DFT results

a-InGaZnO (In:Ga:Zn = 2:1:3), Ga atom (neighbours O at 1.81, 1.82, 1.87 and 1.90 Å; nearest metal Zn at 2.80 Å), quenched sample no. 5, free of defects / r²SCAN ΔSCF (remark: not checked against measurements; a learned potential made the glass) / EB(Ga 2p) − ⟨EB(Ga 2p, defect-free film)⟩ 0.20 eV
SiO2 on GaN(1-100), Ga atom (bonded to 3 N at 1.85 to 1.88 Å; 2.4 Å from the defect's centre; 4.6 Å into the GaN from the interface) (the higher in binding energy of 2 such) at an N vacancy (charge +3; 3.4 Å into the GaN from the interface) in a stack / HSE06 ΔSCF (remark: atoms' shifts narrowly missed their lab check; one small model of the interface) / ΔEB(Ga 2p) with respect to the mean EB inside the GaN without the defect 2.16 eV
amorphous Ga-Zn mixed oxide with a molar Ga-to-Zn ratio of 1:1, metal with a share of the trapped electrons at an O vacancy holding one H (charge -1; with two electrons trapped on metals) / r²SCAN ΔSCF (remark: not checked against measurements; a learned potential made the glass; without the cell's charged background, about 0.2 eV higher per unit of positive charge; some sites include a lasting rearrangement of the glass) / Ga 2p BE shift vs. the defect-free film's Ga mean (average of 29 Ga sites) -0.52 eV / lowest Ga 2p chemical shift from the mean gallium binding energy in the defect-free film (29 sites where the atom is gallium) -1.13 eV / Ga 2p binding energy minus its mean over Ga atoms in the defect-free film, highest of 29 sites where the atom in question is Ga 0.01 eV / Ga 2p core-level shift (CLS) from the mean Ga 2p binding energy of the defect-free film, averaged over the 6 sites with 2 O and 1 H nearest neighbours -0.34 eV / avg. ΔBE(Ga 2p) (21 sites bonded to 3 O, vs. mean Ga BE of the defect-free film) -0.58 eV
amorphous In-Ga-Zn oxide (In:Ga:Zn = 1:4:1), Ga atom (neighbours O at 1.83, 1.84, 1.85 and 1.89 Å; nearest metal Zn at 3.24 Å), defect-free, quenched sample 3 / r²SCAN ΔSCF (remark: not checked against measurements; a learned potential made the glass) / EB(Ga 2p) − ⟨EB(Ga 2p, defect-free film)⟩ -0.03 eV
Al2SiO5 on GaN(0001), Ga atom (bonded to 1 H at 1.78 Å and 4 N at 1.97 to 2.02 Å; bonded to the added H; 4.2 Å into the GaN from the interface at the N face (000-1) of GaN) at interstitial H (charge -1; 4.9 Å into the GaN from the interface at the N face (000-1) of GaN) in a stack / PBEsol ΔSCF on HSE06 geometries (remark: atoms' shifts narrowly missed their lab check; one small model of the interface) / Ga 2p core-level shift relative to the same atom in the defect-free structure -0.75 eV / initial-state Ga 2p binding energy shift relative to the same atom in the defect-free structure -0.71 eV / final-state (screening) contribution to the Ga 2p binding energy shift relative to the same atom in the defect-free structure -0.04 eV
amorphous Ga-Zn mixed oxide with a molar Ga-to-Zn ratio of 5:1, Ga atom (with a share of the trapped electrons; neighbours O at 1.87, 1.88 and 1.90 Å; nearest metal Ga at 2.46 Å; 1.63 Å from the defect) at an O vacancy (charge 0; the missing O was bonded to 3 Ga; nearest metals Ga at 1.5 Å, Ga at 1.6 Å, Ga at 2.1 Å, Ga at 3.6 Å and Ga at 3.7 Å) / HSE06 ΔSCF on r²SCAN geometries (remark: not checked against measurements; a learned potential made the glass) / EB(Ga 2p) − ⟨EB(Ga 2p, defect-free film)⟩ -0.35 eV
bilayer of a-HfO2 on top of a-InGaZnO4, Ga atom (bonded to 4 O at 1.79 to 1.92 Å; 2.7 Å from the defect's centre; 6.8 Å into the amorphous InGaZnO4 from the interface) at an O vacancy (charge +2; 6.3 Å into the amorphous InGaZnO4 from the interface) in a stack / PBEsol ΔSCF on HSE06 geometries (remark: atoms' shifts narrowly missed their lab check; one small model of the interface; includes a wider rearrangement of the stack; atoms move off their sites) / Ga 2p core-level shift relative to the same atom in the defect-free structure 0.26 eV / initial-state Ga 2p binding energy shift relative to the same atom in the defect-free structure 0.37 eV / final-state (screening) contribution to the Ga 2p binding energy shift relative to the same atom in the defect-free structure -0.11 eV
amorphous Ga2O3, Ga atom (neighbours O at 1.81, 1.84 and 1.87 Å; H at 1.60 Å; nearest metal Ga at 3.04 Å; 1.6 Å from the defect) at an O vacancy holding two H (charge +2; as one H on metal and a hydroxyl; the missing O was bonded to 3 Ga; nearest metals Ga at 1.8 Å, Ga at 1.9 Å, Ga at 2.3 Å, Ga at 3.0 Å and Ga at 3.7 Å) / HSE06 ΔSCF on r²SCAN geometries (remark: not checked against measurements; a learned potential made the glass; without the cell's charged background, about 0.2 eV higher per unit of positive charge) / EB(Ga 2p) − ⟨EB(Ga 2p, defect-free film)⟩ 0.49 eV
zinc-blende gallium antimonide (F-43m), vacancy-Ga pair (V_{Sb}–Ga_{Sb}), charge -1, atom: Ga with 4 Ga at 2.41 to 2.47 Å, part of the defect / PBEsol ΔSCF on r²SCAN geometries (remark: such values missed their lab check, which had only other elements; one k-point can split like atoms by about 0.3 eV) / Ga 2p XPS chemical shift relative to the defect-free host -1.16 eV
amorphous Ga-Zn mixed oxide with a molar Ga-to-Zn ratio of 1:2, Ga atom (with a share of the trapped electrons; neighbours O at 1.88, 1.88 and 1.96 Å; nearest metal Zn at 2.37 Å; 1.71 Å from the defect) at an O vacancy (charge 0; the missing O was bonded to 1 Ga and 3 Zn; nearest metals Zn at 1.4 Å, Ga at 1.7 Å, Zn at 2.5 Å, Zn at 2.7 Å and Zn at 2.8 Å) / r²SCAN ΔSCF (remark: not checked against measurements; a learned potential made the glass) / EB(Ga 2p) − ⟨EB(Ga 2p, defect-free film)⟩ -0.56 eV
amorphous In-Ga mixed oxide with a molar In-to-Ga ratio of 2:1, nearest metal to an H on metal at an O vacancy holding one H (charge +1) / HSE06 ΔSCF on r²SCAN geometries (remark: not checked against measurements; a learned potential made the glass; without the cell's charged background, about 0.2 eV higher per unit of positive charge; some sites aren't minima in HSE06; some sites include a lasting rearrangement of the glass) / Ga 2p BE shift vs. the defect-free film's Ga mean (average of 14 Ga sites) 0.13 eV / lowest Ga 2p chemical shift from the mean gallium binding energy in the defect-free film (14 sites where the atom is gallium) -0.34 eV / Ga 2p binding energy minus its mean over Ga atoms in the defect-free film, highest of 14 sites where the atom in question is Ga 0.54 eV / Ga 2p core-level shift (CLS) from the mean Ga 2p binding energy of the defect-free film, averaged over the 7 sites with 3 O and 1 H nearest neighbours 0.23 eV / Ga 2p core-level shift (CLS) from the mean Ga 2p binding energy of the defect-free film, averaged over the 6 sites with 4 O and 1 H nearest neighbours 0.09 eV
bilayer of a-SiO2 on top of a-InGaZnO4, Ga atom (bonded to 5 O at 1.87 to 2.04 Å; bonded to the added O; 3.0 Å into the amorphous InGaZnO4 from the interface) at interstitial O (charge -2; 1.8 Å into the amorphous InGaZnO4 from the interface) in a stack / HSE06 ΔSCF (remark: atoms' shifts narrowly missed their lab check; one small model of the interface; includes a wider rearrangement of the stack) / Ga 2p core-level shift relative to the same atom in the defect-free structure -0.99 eV
amorphous Ga-Zn mixed oxide with a molar Ga-to-Zn ratio of 2:1, Ga atom (with a share of the trapped electrons; neighbours O at 1.94, 1.94 and 2.23 Å; H at 1.76 Å; nearest metal Ga at 2.50 Å; 1.74 Å from the defect) at an O vacancy with one H 3.0 Å away (charge -1; as H on metal; the missing O was bonded to 2 Ga and 2 Zn; the metals nearest to the vacant site are Ga at 1.1 Å, Ga at 1.7 Å, Zn at 2.5 Å, Ga at 3.2 Å and Zn at 3.4 Å) / r²SCAN ΔSCF (remark: not checked against measurements; a learned potential made the glass; metals trap two of the electrons; includes a lasting rearrangement of the glass; without the cell's charged background, about 0.2 eV higher per unit of positive charge) / EB(Ga 2p) − ⟨EB(Ga 2p, defect-free film)⟩ -0.44 eV
a-InGaZnO (In:Ga:Zn = 4:2:3), Ga atom (with a share of the trapped electrons; neighbours O at 1.84, 1.90 and 2.02 Å; nearest metal Zn at 2.50 Å; 1.49 Å from the defect) at an O vacancy (charge 0; the missing O was bonded to 1 In, 1 Ga and 2 Zn; nearest metals Ga at 1.5 Å, Zn at 1.7 Å, Zn at 2.1 Å, In at 2.4 Å and Zn at 3.4 Å) / HSE06 ΔSCF on r²SCAN geometries (remark: not checked against measurements; a learned potential made the glass) / EB(Ga 2p) − ⟨EB(Ga 2p, defect-free film)⟩ -0.52 eV
amorphous In-Ga mixed oxide with a molar In-to-Ga ratio of 1:1, Ga atom (neighbours O at 1.79, 1.87, 1.87 and 2.00 Å; nearest metal In at 3.01 Å; 2.3 Å from the defect) at an O vacancy (charge +2; the missing O was bonded to 1 In and 3 Ga; nearest metals Ga at 2.2 Å, Ga at 2.3 Å, Ga at 2.3 Å, In at 2.7 Å and Ga at 3.0 Å) / r²SCAN ΔSCF (remark: not checked against measurements; a learned potential made the glass; without the cell's charged background, about 0.2 eV higher per unit of positive charge) / EB(Ga 2p) − ⟨EB(Ga 2p, defect-free film)⟩ 0.47 eV
amorphous In-Ga mixed oxide with a molar In-to-Ga ratio of 1:5, Ga atom (neighbours O at 1.82, 1.83, 1.83 and 1.84 Å; nearest metal Ga at 2.83 Å; 2.02 Å from the defect) at an O vacancy (charge +2; the missing O was bonded to 3 Ga; nearest metals Ga at 2.0 Å, Ga at 2.0 Å, Ga at 2.3 Å, Ga at 2.8 Å and Ga at 3.0 Å) / r²SCAN ΔSCF (remark: not checked against measurements; a learned potential made the glass; without the cell's charged background, about 0.2 eV higher per unit of positive charge) / EB(Ga 2p) − ⟨EB(Ga 2p, defect-free film)⟩ 0.37 eV
amorphous In-Ga mixed oxide with a molar In-to-Ga ratio of 1:2, Ga atom (neighbours O at 1.80, 1.83 and 2.02 Å; H at 1.55 Å; nearest metal In at 2.99 Å; 1.55 Å from the defect) at an O vacancy holding two H (charge 0; as two H on metals; the missing O was bonded to 2 Ga; nearest metals Ga at 1.7 Å, Ga at 1.9 Å, Ga at 2.6 Å, In at 3.4 Å and In at 3.5 Å) / LAK ΔSCF on r²SCAN geometries (remark: not checked against measurements; a learned potential made the glass; includes a lasting rearrangement of the glass) / EB(Ga 2p) − ⟨EB(Ga 2p, defect-free film)⟩ -0.08 eV
zinc-blende gallium(III) arsenide (F-43m), vacancy-Cu pair (V_{As}–Cu_{Ga}), charge -1, atom: Ga with 3 As at 2.51 to 2.62 Å and 1 Ga at 2.95 Å, 2.0 Å from the defect / HSE06 ΔSCF on r²SCAN geometries (remark: such values missed their lab check, which had only other elements; one k-point can split like atoms by about 0.3 eV) / Ga 2p XPS chemical shift relative to the defect-free host -0.32 eV
bilayer of a-Al2O3 on top of a-InGaZnO4, Ga atom (bonded to 5 O at 1.91 to 2.01 Å; 3.7 Å from the defect's centre; 0.6 Å into the amorphous InGaZnO4 from the interface) at a Ga vacancy with added 2 H (charge -1; 2.3 Å into the amorphous InGaZnO4 from the interface) in a stack / HSE06 ΔSCF (remark: atoms' shifts narrowly missed their lab check; one small model of the interface; includes a wider rearrangement of the stack; an unsure alignment; the passivant doesn't stay bonded at the defect) / Ga 2p binding energy shift relative to the average inside the defect-free amorphous InGaZnO4 -0.40 eV
amorphous In-Ga mixed oxide with a molar In-to-Ga ratio of 3:1, Ga atom (neighbours O at 1.83, 1.91, 1.93, 1.96 and 2.16 Å; nearest metal In at 3.13 Å; 2.69 Å from the defect) at interstitial H (charge +1; as a hydroxyl; nearest metals In at 2.6 Å, Ga at 2.6 Å, Ga at 2.7 Å, In at 2.9 Å and In at 2.9 Å) / HSE06 ΔSCF on r²SCAN geometries (remark: not checked against measurements; a learned potential made the glass; without the cell's charged background, about 0.2 eV higher per unit of positive charge) / EB(Ga 2p) − ⟨EB(Ga 2p, defect-free film)⟩ 0.13 eV
amorphous Ga-Zn mixed oxide with a molar Ga-to-Zn ratio of 1:5, Ga atom (with a share of the trapped electrons; neighbours O at 1.88, 1.88 and 1.95 Å; nearest metal Ga at 2.50 Å; 1.79 Å from the defect) at an O vacancy with one H 2.3 Å away (charge -1; as H on metal; the missing O was bonded to 2 Ga and 1 Zn; the metals nearest to the vacant site are Ga at 1.6 Å, Ga at 1.8 Å, Zn at 2.5 Å, Zn at 2.9 Å and Zn at 3.3 Å) / LAK ΔSCF on r²SCAN geometries (remark: not checked against measurements; a learned potential made the glass; metals trap two of the electrons, and in HSE06 such forms are almost never as stable as charge +1; without the cell's charged background, about 0.2 eV higher per unit of positive charge) / EB(Ga 2p) − ⟨EB(Ga 2p, defect-free film)⟩ -0.38 eV
a-InGaZnO (In:Ga:Zn = 1:1:2), Ga atom (neighbours O at 1.91, 1.92, 1.95 and 1.96 Å; H at 1.66 Å; nearest metal Ga at 3.17 Å; 1.66 Å from the defect) at interstitial H (charge -1; as H on metal; nearest metals Ga at 1.7 Å, In at 1.9 Å, Zn at 2.8 Å, Zn at 2.9 Å and Zn at 3.2 Å) / HSE06 ΔSCF on r²SCAN geometries (remark: not checked against measurements; a learned potential made the glass; usually not the lowest form at this charge; without the cell's charged background, about 0.2 eV higher per unit of positive charge) / EB(Ga 2p) − ⟨EB(Ga 2p, defect-free film)⟩ -0.05 eV
low-density amorphous InGaZnO4 (5.53 g/cm³), Ga atom (neighbours O at 1.84, 1.84, 1.84 and 1.85 Å; nearest metal Zn at 2.98 Å; 3.2 Å from the defect) at interstitial H (charge +1; as a hydroxyl; nearest metals In at 2.7 Å, In at 2.8 Å, In at 3.0 Å, Ga at 3.2 Å and Ga at 3.3 Å) / HSE06 ΔSCF on r²SCAN geometries (remark: not checked against measurements; a learned potential made the glass; includes a lasting rearrangement of the glass; without the cell's charged background, about 0.2 eV higher per unit of positive charge) / EB(Ga 2p) − ⟨EB(Ga 2p, defect-free film)⟩ 0.09 eV
a-InGaZnO (In:Ga:Zn = 2:3:1), Ga atom (neighbours O at 1.86, 1.90, 1.91 and 1.99 Å; H at 1.63 Å; nearest metal Ga at 3.00 Å; 1.63 Å from the defect) at an O vacancy with one H 2.9 Å away (charge -1; as H on metal; the missing O was bonded to 2 In and 2 Ga; the metals nearest to the vacant site are Zn at 0.9 Å, In at 2.2 Å, In at 2.4 Å, Ga at 2.6 Å and Zn at 3.4 Å) / r²SCAN ΔSCF (remark: not checked against measurements; a learned potential made the glass; metals trap two of the electrons, and in HSE06 such forms are almost never as stable as charge +1; without the cell's charged background, about 0.2 eV higher per unit of positive charge) / EB(Ga 2p) − ⟨EB(Ga 2p, defect-free film)⟩ -0.33 eV